Simulation summary

Within DFT-PBEsol, MgZn3S3Se (space group Pm) is found to have a conduction-band effective mass of 0.17 mₑ.
Within DFT-PBEsol, TiMoN (space group P3m1) is found to have a minimum optical phonon frequency ω_min at the Γ point (imaginary modes negative) of 197.3 cm⁻¹.